Q: What does HSE06 on r2SCAN geometries give for an In atom (bonded to 5 O at 2.09 to 2.23 Å) in amorphous InGaZnO4 (cooled at 270 K/ps) (defect-free, quenched sample 3) (remark: such values missed their lab check, which had only other elements; a learned potential made the glass)?
A: The ¹¹⁵In nuclear quadrupole coupling constant (C_Q) is 245 MHz.